DFT results

At the TASK on r²SCAN geometries level, Zn2SnO4 (P4122) with 12.5% of the Sn sites occupied by Mo (1.5×10²¹ cm⁻³) (periodic array of neutral dopants, at the undoped r2SCAN lattice, no spin-orbit coupling) (remark: not checked against measurements) shows a fraction of the conduction band edge state on molybdenum of 3.1 % and a minority-spin CBM minus majority-spin CBM of 0.015 eV.